Within HSE06, the (001) surface of HfVGe (P4/nmm) (7.2 Å film) (remark: doubtful: it includes the strain energy of another functional's geometry) is found to have a surface energy γ of 2.50 J/m^2.
a (100)-oriented ScYSi surface (I4/mmm) (8.3 Å thin film) was studied in HSE06 (remark: doubtful: it includes the strain energy of another functional's geometry), where its surface energy γ equals 1.39 J/m^2.
a (10-10)-oriented In₆Y₂La surface (P6/mmm) (22.1 Å thin film) was studied in MS-PBEl (remark: doubtful: it includes the strain energy of another functional's geometry), where its surface energy γ equals 0.69 J/m^2.
Within r2SCAN, a (100)-oriented Cu₃Pt₂Co₂ surface (C2/m) (10.2 Å thin film) is found to have a surface energy γ of 2.07 J/m^2.
a (110)-oriented Au₄TiMg surface (P4/mmm) (9.6 Å thin film) was studied in HSE12 (remark: doubtful: it includes the strain energy of another functional's geometry), where its surface energy γ equals 1.13 J/m^2.
Within r2SCAN, a (010)-oriented CoZrHfSi₂ surface (C2/m) (7.7 Å thin film) is found to have a surface energy γ of 2.62 J/m^2.
Within PET-OMat-S (machine-learned potential), a (110)-oriented Fe₂VSc surface (P4/mmm) (10.3 Å thin film) is found to have a surface energy γ of 1.89 J/m^2.
Within LDA, a (100)-oriented Al₈Mo₃ surface (C2/m) (4.5 Å thin film) (remark: doubtful: it includes the strain energy of another functional's geometry) is found to have a surface energy γ of 2.26 J/m^2.
a (001)-oriented Ni₂Co surface (Immm) (14.7 Å thin film) was studied in r2SCAN (remark: doubtful: it includes the strain energy of another functional's geometry), where its surface energy γ equals 2.53 J/m^2.
Within r2SCAN, a (100)-oriented AlZnPd₂Sr surface (I-4m2) (4.2 Å thin film) is found to have a surface energy γ of 1.00 J/m^2.
Within PBEsol, a (11-20)-oriented KICl₂ surface (P6₃/mmc) (5.0 Å thin film) is found to have a surface energy γ of 0.08 J/m^2.
Within r2SCAN, the (110) surface of Pt2ZnSi2 (C2/m) (4.1 Å film) (remark: doubtful: it includes the strain energy of another functional's geometry) is found to have a surface energy γ of 1.38 J/m^2.
a (110)-oriented GaPt₂Zr₂Sb surface (I-42d) (4.4 Å thin film) was studied in HSE06 (remark: doubtful: it includes the strain energy of another functional's geometry), where its surface energy γ equals 1.78 J/m^2.
The (101) surface of Sc3Ir2Zn (P4/mmm) (12.1 Å film) was studied in HSE12 (remark: doubtful: it includes the strain energy of another functional's geometry), where its surface energy γ equals 2.20 J/m^2.
The (110) surface of MnIr4 (I4/m) (4.2 Å film) was studied in HISS (remark: not the ground state; doubtful: it includes the strain energy of another functional's geometry), where its surface energy γ equals 3.50 J/m^2.
Within PBEsol, a (001)-oriented NbTa₂Hf₂C₅ surface (I4/mmm) (11.2 Å thin film) is found to have a surface energy γ of 1.89 J/m^2.
The (11-20) surface of Nb4AgSnC2 (P-6m2) (6.3 Å film) was studied in PBEsol, where its surface energy γ equals 2.33 J/m^2.
a (110)-oriented CrGeO₄ surface (I4₁md) (4.4 Å thin film) was studied in r2SCAN, where its surface energy γ equals 1.27 J/m^2.
Within PBEsol, the (110) surface of Al2SiTe (I-42d) (6.3 Å film) is found to have a surface energy γ of 0.74 J/m^2.
a (010)-oriented ZrIn₂Te₃ surface (C2/m) (19.2 Å thin film) was studied in LDA, where its surface energy γ equals 0.71 J/m^2.
The (110) surface of Ru4AuAl5 (P4/mmm) (4.3 Å film) was studied in PBEsol, where its surface energy γ equals 2.25 J/m^2.
a (110)-oriented VZr₃HfN₅ surface (I4mm) (4.5 Å thin film) was studied in MACE-MPA-0 (machine-learned potential) (remark: not the ground state), where its surface energy γ equals 1.28 J/m^2.
a (101)-oriented GaTi₅Sb₂ surface (I4/mcm) (11.5 Å thin film) was studied in HSE06 (remark: doubtful: it includes the strain energy of another functional's geometry), where its surface energy γ equals 1.68 J/m^2.
Within r2SCAN, a (11-20)-oriented CoIrLaO₆ surface (P312) (7.6 Å thin film) (remark: doubtful: the run may have ended in a false, metastable or unconverged electronic or spin state) is found to have a surface energy γ of 1.34 J/m^2.
Within HSE06, a (010)-oriented Sn₂CuPdLa surface (P2₁/m) (8.9 Å thin film) (remark: doubtful: it includes the strain energy of another functional's geometry) is found to have a surface energy γ of 1.07 J/m^2.
a (001)-oriented Rh₃W surface (Pmmn) (14.2 Å thin film) was studied in PET-OMat-S (machine-learned potential), where its surface energy γ equals 2.29 J/m^2.
The (10-10) surface of Ba2SrS3 (P-3m1) (3.8 Å film) was studied in SCAN (remark: doubtful: it includes the strain energy of another functional's geometry), where its surface energy γ equals 0.81 J/m^2.
Within r2SCAN+SOC, a (0001)-oriented RhSr₃N₃ surface (P6₃/m) (13.1 Å thin film) is found to have a surface energy γ of 0.76 J/m^2.
Within HSE06, a (110)-oriented BiCuCa surface (F-43m) (7.0 Å thin film) (remark: doubtful: it includes the strain energy of another functional's geometry) is found to have a surface energy γ of 0.68 J/m^2.
Within PBEsol, a (010)-oriented NiPdGeSi surface (Pmc2₁) (5.9 Å thin film) is found to have a surface energy γ of 1.82 J/m^2.
a (100)-oriented Pd₃Rh surface (I4/mmm) (5.8 Å thin film) was studied in PBEsol, where its surface energy γ equals 2.09 J/m^2.
Within LDA, a (110)-oriented InNiRhMg surface (F-43m) (4.4 Å thin film) (remark: doubtful: it includes the strain energy of another functional's geometry) is found to have a surface energy γ of 1.46 J/m^2.